r²SCAN predicts that K4Pa3UO12 in Im-3m has an other spins edge below the valence band top of 1.66 eV and an other spins edge above the conduction band bottom of 0.02 eV.

r2SCAN+U predicts that Co2As2O5 in P-1 has an other spins edge below the valence band top of 0.07 eV and an other spins edge above the conduction band bottom of 0.26 eV.

r2SCAN+rVV10 gives Cs2AmCl6 in I4/mmm an other spins edge below the valence band top of 0.88 eV and an other spins edge above the conduction band bottom of 2.21 eV.

r²SCAN gives RhSnF6 in P-1 an other spins edge below the valence band top of 0.26 eV and an other spins edge above the conduction band bottom of 0.48 eV.

r2SCAN+U+rVV10 predicts that KSrMoCl6 in P-31c has an other spins edge below the valence band top of 0.95 eV and an other spins edge above the conduction band bottom of 0.40 eV.

r2SCAN+rVV10 gives C10H30N4NiO6 in P-1 an other spins edge below the valence band top of 0.85 eV and an other spins edge above the conduction band bottom of 0.68 eV.

r2SCAN+U predicts that monoclinic CsCoPO4 has an other spins edge below the valence band top of 0.03 eV and an other spins edge above the conduction band bottom of 0.06 eV.

r2SCAN+rVV10 gives CdPaCl6 in R-3 an other spins edge below the valence band top of 2.89 eV and an other spins edge above the conduction band bottom of 0.25 eV.

r2SCAN+rVV10 gives NaBi2USe6 in R3 an other spins edge below the valence band top of 0.00 eV and an other spins edge above the conduction band bottom of 0.45 eV.

r2SCAN+U predicts that RbInNpCl6 in P4_2nm has an other spins edge below the valence band top of 0.07 eV and an other spins edge above the conduction band bottom of 0.72 eV.

r2SCAN+U predicts that Cu2NiV3(PO4)6 in P1 has an other spins edge below the valence band top of 0.55 eV and an other spins edge above the conduction band bottom of 1.62 eV.

r2SCAN+U gives Y3CrO6 in R-3 an other spins edge below the valence band top of 1.14 eV and an other spins edge above the conduction band bottom of 0.55 eV.